PBE+D3(BJ) predicts that a 2D form of monoclinic Hf2SSe2Te (space group Pm, No. 6) (1 layer) has an average nearest-neighbor distance of 2.639 angstrom, a thickness excluding van der Waals radii of 3.485 angstrom, a cell parameter a of 3.741 angstrom and a b lattice parameter of 6.478 angstrom.